Computed values

GGA-PBEsol gives vanadium replacing Al in corundum (aluminium oxide) (charge +2) an on-site force constant of V (softest direction) of 26.8 eV/Å², an on-site force constant of V (intermediate direction) of 33.4 eV/Å² and an on-site force constant of V (stiffest direction) of 33.4 eV/Å².